{"formula": "AcBS₃", "sg": "Pna2₁, orthorhombic", "xc": "HSE06", "computed energy gap [eV]": 3.74}
{"formula": "Y₃Sc₇Ni₄", "sg": "C2/m, monoclinic", "xc": "r²SCAN", "free-carrier plasma energy without interband screening [eV]": 2.07, "smallest principal Drude plasma energy ħω_p [eV]": 1.40, "lowest plasmon frequency [eV]": 12.66, "Q_LSP (−ε′/ε″) at 633 nm": 0.06, "solar-weighted absorptance of an optically thick sample [%]": 45, "T_vis of a 10 nm film [%]": 29}
{"formula": "LaAuZn2Ga", "sg": "Imm2", "xc": "r²SCAN", "Zn 3d electron count per atom (filled states)": 10, "DOS-weighted average of E − E_F over occupied Zn 3d states [eV]": -7.34, "Ga 4s electron count per atom (filled states)": 1.4, "DOS-weighted average of E − E_F over occupied Ga 4s states [eV]": -6.48, "Ga 4p electron count per atom (filled states)": 2.9, "DOS-weighted average of E − E_F over occupied Ga 4p states [eV]": -2.40}
{"formula": "Ti₄Ru₃Zn", "sg": "Pmmm, orthorhombic", "xc": "r²SCAN", "volume per atom [A^3/atom]": 14.6}
{"formula": "BiSb₂", "sg": "Cm, monoclinic", "xc": "r2SCAN+rVV10", "imaginary part of the interband dielectric function at 3 eV": 11, "imaginary part of the interband dielectric function at 5 eV": 4.0}
{"formula": "Mg₂NiO₃", "sg": "Immm, orthorhombic", "xc": "r²SCAN", "Curie-Weiss temperature θ_CW [K]": -192}
{"formula": "Fe4CoGa2", "sg": "R-3m", "xc": "r²SCAN", "density of states at the Fermi level [per eV per atom]": 0.61}
{"formula": "Tl₅AcS₄", "sg": "C2/m, monoclinic", "xc": "r2SCAN+rVV10 shifted to the HSE06 gap", "n_∞": 2.97, "electronic dielectric constant": 8.83, "RI at 589 nm": 3.74, "long-wavelength birefringence": 0.112, "Δn at 589 nm": 0.369, "photon energy hν at the 1 per micron onset of direct absorption [eV]": 1.92}